DFT-PBEsol predicts that a V_Te (q = 0) center (site 5 of 8) in ordered Cd0.5Zn0.5Te [R3m, no. 160] (supercell size: 48 atoms) has a computed largest energy gap near the Fermi level of 0.694 eV and a computed gap between the highest occupied and lowest unoccupied levels of 0.694 eV.
r²SCAN+rVV10 gives a sheet of Zr3VS8 [R-3m] (2 layers) a cleavage energy Ecl of 0.29 J/m².
DFT-r2SCAN gives intermetallic Sc3Ag2Ga4 [C2/m, no. 12] a unit cell dimension a of 10.09 Å, a unit-cell parameter b of 4.421 Å, a unit cell dimension c of 8.234 Å, a calculated density of 6.375 g/cm³, an avg. NN distance rNN of 2.672 Å and a β (conventional cell) of 116.8 deg.
r²SCAN+D3(BJ) gives ScHI2 [Cmcm, no. 63] (remark: doubtful) an electron effective mass m* of 1.17 mₑ.
DFT-HSE06 gives a V_La (q = 0) center in Cs2LaLuS4 (cesium lanthanum lutetium sulfide) [P-3m1, no. 164] (supercell size: 32 atoms) a computed largest energy gap near the Fermi level of 2.214 eV, a computed gap between the highest occupied and lowest unoccupied levels of 0.000 eV, a total magnetization of the cell of 3 μ_B and a maximum atom-resolved spin moment of 0.308 μ_B.
PET-OMat-S (machine-learned potential) gives intermetallic NbRuNiAl [F-43m, no. 216] (remark: without LO-TO splitting) a top zone-centre optical mode of 284 1/cm.
DFT-HSE06 predicts that the (110) ordered Hf0.8Ti0.2Zn surface [P4/mmm, no. 123] (d_slab = 6.8 Å) has a work function of 4.41 eV.
DFT-HSE06 gives a Re_i (q = 0) center in ordered ReSe0.5Te1.5 [P-1, no. 2] (supercell size: 36 atoms) a computed largest energy gap near the Fermi level of 0.441 eV, a computed gap between the highest occupied and lowest unoccupied levels of 0.441 eV, a total magnetization of the cell of 1 μ_B and a maximum atom-resolved spin moment of 0.592 μ_B.